* Zr9VO20 in #1: r2SCAN+U shifted to the HSE06 gap long-wavelength limit of the optical refractive index n∞ 2.10, optical permittivity ε_opt 4.42, n at 589 nm 2.14, long-wavelength birefringence 0.107, birefringence Δn at 589 nm 0.115, Abbe number (νd) 39